Compound, Space group, System, Functional, Remark, Result
CuNiF6, "P-1, No. 2", -, r2SCAN+U, the magnetic order is undecided, magnetic moment per atom 0.00 Bohr magnetons per atom
Ni2CrO5, "I41/amd, No. 141", -, r2SCAN+U, -, maximum atomic magnetic moment μ_max 1.62 Bohr magnetons; volume magnetization μ0M 0.00 T; FM stabilisation energy against the most favourable competing order -39 meV per magnetic atom
Fe2PdAg, P4/mmm, -, r²SCAN, -, cell volume per atom 14.1 Å3/atom
NiHf2O6, "P-1, No. 2", -, r2SCAN+U, -, cell volume per atom 11.9 Å3/atom
Fe2BP, "P21, No. 4", -, r²SCAN, -, density 6.71 g/cm³; E_hull (compound itself excluded from the hull) 322 meV/atom; crystal binding energy relative to isolated atoms 4.76 eV atom⁻¹; total density of states (TDOS) at EF 0.37 per eV per atom
NaV3S6, "P-1, No. 2", "double counting: fixed, bands: pbesol, kelvin: 600", "PBEsol+DMFT at 600 K with a fixed double counting, paramagnetic", -, "Eg (DMFT, paramagnetic) 0.0 eV; effective mass enhancement from dynamical mean-field theory 1.81; Sommerfeld coefficient γ per formula unit from DMFT 52.1 mJ/(mol K²); largest persistent on-site moment along one axis in the paramagnetic DMFT solution 0.77 Bohr magnetons; max. local √⟨m_z²⟩ (DMFT) 1.95 Bohr magnetons"
Ga2RuO6, "P42/mnm, No. 136", -, r²SCAN, -, density 6.10 g/cm³; E_hull (compound itself excluded from the hull) 71 meV/atom; crystal binding energy relative to isolated atoms 4.72 eV atom⁻¹; total density of states (TDOS) at EF 0.24 per eV per atom
Zn2WO5, "P-1, No. 2", -, r²SCAN, -, magnetic moment per atom 0.00 Bohr magnetons per atom
ZrAg4As3, "P21/c, No. 14", -, r2SCAN+rVV10, -, density 8.48 g/cm³; E_hull (compound itself excluded from the hull) 56 meV/atom; crystal binding energy relative to isolated atoms 3.80 eV atom⁻¹; total density of states (TDOS) at EF 0.25 per eV per atom
MgB12H9, "P1, No. 1", -, r²SCAN, -, shear modulus of elasticity 15 GPa; Young's modulus of elasticity 37 GPa
Zr(CO3)2, "P-1, No. 2", -, r2SCAN+rVV10, -, calculated band-gap energy 3.87 eV
PdAs2S4, "R-3m, No. 166", -, r2SCAN+rVV10, -, magnetic moment per atom 0.00 Bohr magnetons per atom